An In atom (bonded to 6 O; to 5 O without the defect; 3.90 Å from the defect) at an O vacancy holding one H (charge +1; as H on metal; the missing O was bonded to 4 In; nearest metals In at 2.0 Å, In at 2.4 Å, In at 2.4 Å, In at 2.9 Å and In at 3.4 Å) in indium zinc oxide (amorphous, 5 In per 1 Zn) was studied in HSE06 on r2SCAN geometries (remark: such values missed their lab check, which had only other elements; a learned potential made the glass), where its quadrupole coupling C_Q of ¹¹⁵In equals 316 MHz.

A hydrogen–hydrogen defect pair (H_i–H_i) in zircon-type ZrSiO4 (charge +1, spin 1/2, about C1 symmetry, nucleus: O with 1 Si at 1.61 Å and 2 Zr at 2.16 to 2.21 Å, 2.16 Å from the atom with the most spin) was studied in DD-PBE0 on HSE06 geometries (remark: this charge is never the stable one; the sign means little, as η is near 1), where its quadrupole coupling eQVzz/h of ¹⁷O equals -2.78 MHz.

Within PBEsol on HSE06 geometries, interstitial H (charge -1; 4.4 Å into the amorphous Hf0.5Zr0.5O2 from the SiO2/Hf0.5Zr0.5O2 interface nearest the channel's lower face; nearest its centre are H at 0.0 Å, Hf at 2.0 Å and Hf at 2.1 Å) in a stack of Hf0.5Zr0.5O2/SiO2 on Si(001) (remark: atoms' shifts narrowly missed their lab check; one small model of the interface; includes a wider rearrangement of the stack) is found to have an initial-state O 1s binding-energy shift caused by the defect (one atom 2.7 Å from the defect's centre) of -0.01 eV, an initial-state O 1s binding-energy shift caused by the defect (one atom 2.8 Å from the defect's centre) of -0.05 eV, an initial-state O 1s binding-energy shift caused by the defect (one atom 2.9 Å from the defect's centre) of -0.13 eV, an initial-state O 1s binding-energy shift caused by the defect (one atom 3.0 Å from the defect's centre) of -0.09 eV, an initial-state O 1s binding-energy shift caused by the defect (one atom 3.5 Å from the defect's centre, the lower in value of 2 sorts there) of -0.24 eV and an initial-state O 1s binding-energy shift caused by the defect (mean over 2 atoms 3.5 Å from the defect's centre, the higher in value of 2 sorts there) of -0.08 eV.

Interstitial Mn in Nb (Im-3m) was studied in r²SCAN, where its Bader charge of Mn equals -1.01 e, its magnetic moment of Mn equals 0 μB, its relaxation volume equals 17.3 Å³ and its shortest Mn-Nb distance equals 2.18 Å.

Within rev-vdW-DF2, the reaction O2* → 2 O* on Ru(0001) precovered with 1.3 hfac per nm² (1.59 nm² cell, hfac: hexafluoroacetylacetonate) (remark: this method missed its lab check on clean surfaces' barriers; any barrier to entering the layer is left out; no saddle was found on the path) is found to have an energy of the proposed path's top relative to the gas-phase reactant of -2.22 eV.

A hydrogen–aluminum defect pair (H_i–Al_Hf) in HfZrO4 (Pc) (polar orthorhombic phase, Hf and Zr in alternate (001) planes, charge +1, spin 1/2, about C1 symmetry, nucleus: O with 2 Hf at 2.06 to 2.13 Å and 1 Zr at 2.19 Å, 2.59 Å from the atom with the most spin) was studied in DD-PBE0 on HSE06 geometries (remark: a lower, rearranged state exists), where its isotropic ¹⁷O hyperfine coupling a equals -11.8 MHz, its axial ¹⁷O hyperfine coupling b (A∥ = a + 2b) equals -15.4 MHz, its quadrupole coupling eQVzz/h of ¹⁷O equals 0.80 MHz and its net spin on the atom (in its Voronoi cell) equals 0.089 electrons.

a 4-atom Mn cluster on bare GaN(10-10) (lowest form found, unreacted with the surface) was studied in HSE06+D3(BJ)//r2SCAN+rVV10 (remark: the same calculation in r2SCAN+rVV10 missed its lab check; the intact adatom is only metastable; a much lower form may have been missed; the flat form isn't level), where its binding energy per atom against isolated adatoms (positive if bound) equals 0.18 eV.

the exchange reaction NiCl2(g) + Al(C2H5)3(g) → Ni(C2H5)Cl(g) + Al(C2H5)2Cl(g) was studied in PBE0-D3(BJ)//ωB97X-D3(BJ) (remark: not checked against measurements), where its reaction enthalpy at 298 K equals -24.9 kJ/mol.

Within r2SCAN ΔSCF on r2SCAN+rVV10 geometries, a surface O atom (bonded to Ge, and to W of the adsorbate; level with the adsorbate-free surface's top heavy atom) beside the adsorbed product of the step O-H* + WF6 → O-WF5* + HF on Ge(100)-(2×1) with every dimer capped by one OH and one H, the OH groups aligned on one side of the row (surface coverage 0.78 nm⁻²) (remark: its lab check passed, but had no case like this; the product may have lower forms; less sure, as electrons probably drifted into a level that the hole pulls down) is found to have a core-level O 1s binding energy (from the vacuum level of the adsorbate-free surface, calibrated to one measured line) of 536.38 eV.

the F-for-O substitution in amorphous In-Zn oxide with 1 In to every 5 Zn (O site originally coordinated by four Zn atoms at 1.93, 1.99, 2.04 and 2.07 Å) was studied in HSE06 (relaxed in HSE06) (remark: a learned potential made the glass; not checked against measurements; one site in one model), where its Fermi level, counted upwards from the conduction band minimum, at which the ion takes two electrons and parts into a neutral O vacancy and a distant ion (charge +1) equals 1.42 eV.

Mn substituting for Cu at the Σ5 (310)[001] symmetric tilt grain boundary in θ-CuAl2 (solute coverage 1.1 atoms/nm²) was studied in LDA + Landauer transport (remark: the same calculation in r2SCAN missed its lab check on pure metals' clean boundaries; may include another fault beside the boundary; the solute hardly binds there; the solute's site lies off the boundary plane; the functionals differ widely on the added resistance; what a magnetic solute adds depends strongly on the functional; the functionals differ on the solute's moment; may not be converged), where its specific resistance added to the clean boundary's equals 0.188 fΩ m², its specific resistance equals 0.620 fΩ m², its mean electron reflection probability equals 37.5 % and its Landauer conductance per area equals 0.6049 ×10¹⁵ S/m².

A magnesium–carbon defect pair (Mg_Hf–C_O) in monoclinic HfO2 (charge -1, spin 1/2, on the O site with 3 Hf at a mean 2.08 Å, about C1 symmetry, nucleus: Hf with 6 O at 1.98 to 2.32 Å and 1 C at 2.47 Å, 2.47 Å from the atom with the most spin) was studied in DD-PBE0 on HSE06 geometries (remark: this charge is never the stable one), where its net spin on the atom (in its Voronoi cell) equals 0.056 electrons.

An O atom (bonded to 3 Pt of the surface) of reacted N2O (split into N2 (on Pt) and O (on Pt)) on bare Pt(111) (coverage 0.94 per nm²) was studied in r2SCAN ΔSCF on r2SCAN+rVV10 geometries (remark: not checked against measurements; other products may be lower), where its core-level O 1s binding-energy shift (relative to O bonded to N in gaseous N2O, after adding the adsorbate-free surface's work function) equals -6.08 eV, its initial-state part of the O 1s shift (relative to O bonded to N in gaseous N2O, after adding the adsorbate-free surface's work function) equals 0.10 eV and its final-state (screening) part of the O 1s shift (relative to O bonded to N in gaseous N2O, after adding the adsorbate-free surface's work function) equals -6.18 eV.

Within r²SCAN, an O atom (bonded to 1 In, 1 Ga and 2 Zn; 3.43 Å from the defect) at an O vacancy (charge +2; the missing O was bonded to 1 In, 1 Ga and 1 Zn; nearest metals Zn at 2.4 Å, Ga at 2.8 Å, In at 2.9 Å, Ga at 3.1 Å and Ga at 3.2 Å) in amorphous 1:2:1 indium-gallium-zinc oxide (remark: not checked against measurements; a learned potential made the glass; without the cell's charged background, about 0.2 eV higher per unit of positive charge; with the core hole its sign may differ) is found to have an initial-state O 1s binding-energy shift (relative to its element's mean in the defect-free film) of 0.34 eV and an initial-state O 1s binding-energy shift (relative to the same atom without the defect) of 0.21 eV.

The reaction O-H* + Si3H8 → O-SiH2(SiH3)* + SiH4 (first ligand exchange) on α-cristobalite SiO2(101) surface with 4.9 single silanol groups/nm² (cell area 1.63 nm²) was studied in HSE06-D3(BJ)//r2SCAN+rVV10 with a CCSD(T) cluster correction (remark: not checked against measurements), where its adsorption energy before reaction (negative if bound) equals -0.57 eV, its reaction energy (from the separated reactants to the separated products) equals -1.18 eV, its reaction energy (from the separated reactants to the adsorbed products, before desorption) equals -1.44 eV and its desorption energy of the gaseous product equals 0.26 eV.

Within GGA-PBEsol, the silicon vacancy on the silicon-terminated (021) face of C49-type TiSi2 (as-cleaved surface cell kept, top atoms shifted to the lowest minimum found) (remark: the same calculation in r2SCAN missed its lab check on pure metals' adatoms; its lowest form is 2 × Si vacancy plus Si adatom; may depend on the cell's size; uses lower magnetic states in which it wasn't relaxed) is found to have a migration barrier (along [100]) of 0.39 eV, an activation energy of diffusion, formation plus migration (along [100], stoichiometric crystal at 300 °C) of 0.57 eV and a migration barrier counted from the lowest metastable state on its path (along [100]) of 0.25 eV.

A C atom (in C2H6N; bonded to 3 H and N; one of 2 alike) of the adsorbed product of the step Ti(NMe2)4 → Ti(NMe2)3* + NMe2* on bare Ir(111) surface (surface coverage 0.98 nm⁻²) was studied in PBEsol ΔSCF on r2SCAN+rVV10 geometries (remark: not checked against measurements; the product may have lower forms), where its core-level C 1s binding-energy shift (relative to C bonded to 3 H and N in gaseous Ti(NMe2)4, a mean over 8 such atoms, after adding the adsorbate-free surface's work function) equals -0.12 eV.

the aqueous-phase reaction [Pt(C2H7NO)(H2O)2]²⁺ + C2H7NO → [Pt(C2H7NO)2]²⁺ + 2 H2O (ligand, in any protonation state: ethanolamine) was studied in LC-ωPBE-D3(BJ)/SMD//B3LYP-D4 with no outer waters (remark: the same calculation in ωB97M-V/SMD missed its lab check; the method's mean absolute error on like measurements is 10.4 log units), where its log10 of the binding constant at 25 °C equals 18.4.

Within r2SCAN+rVV10, a copper adatom on silver (100) (remark: this method missed its lab check on barriers) is found to have a hopping diffusion barrier in the easiest direction of 0.720 eV and a barrier for exchange with a surface atom of 0.508 eV.

A rhodium-on-calcium substitution in CaF2 (Fm-3m) was studied in r²SCAN, where its distance from the Rh atom to its nearest neighbour, F (charge -1) equals 2.41 Å, its displacement of the Rh atom from the lattice site (charge -1) equals 0.00 Å, its distance from the Rh atom to its nearest neighbour, F (charge -2) equals 2.26 Å, its displacement of the Rh atom from the lattice site (charge -2) equals 1.24 Å, its distance from the Rh atom to its nearest neighbour, F (charge -3) equals 2.08 Å and its displacement of the Rh atom from the lattice site (charge -3) equals 1.31 Å.

I migration by the interstitial mechanism in Ti2N (P42/mnm) (at the highest saddle for diffusion in three dimensions, I next to 7 Ti and 3 N, host Ti/N displaced off the lattice sites) was studied in r²SCAN, where its Bader charge of I equals -0.99 e and its Bader volume of I equals 23.5 Å³.

Within rev-vdW-DF2, an ordered monolayer of the phosphonic acid C6H2F5O3P (R-PO(OH)2 → RPO3H* + ½ H2, R = pentafluorophenyl) on clean copper (100) surface (grafting density 3.16 molecules/nm², 2 per simulation cell) (remark: this kind of calculation missed its lab check; such tilts were far too large) is found to have a mean tilt of the tails from the surface normal of 17 degrees.

Within PW6B95-D3(BJ)//ωB97X-D3(BJ), an intermediate of the gas-phase ligand exchange Hf(N(CH3)2)4 + Al(CH3)2Cl → Hf(N(CH3)2)3Cl + Al(N(CH3)2)(CH3)2 (singlet state, old and new bonds both present) (remark: not checked against measurements) is found to have an enthalpy at 298 K relative to the separated reactants of -169.7 kJ/mol.

An O atom (bonded to 1 In and 2 Ga; 3.09 Å from the defect) at an O vacancy holding one H (charge +1; as H on metal; the missing O was bonded to 3 In; nearest metals In at 2.0 Å, In at 2.1 Å, In at 2.4 Å, Ga at 3.1 Å and Zn at 3.3 Å) in amorphous 2:3:1 indium-gallium-zinc oxide was studied in LAK on r2SCAN geometries (remark: such values missed their lab check; a learned potential made the glass), where its quadrupole coupling C_Q of ¹⁷O equals 5.61 MHz.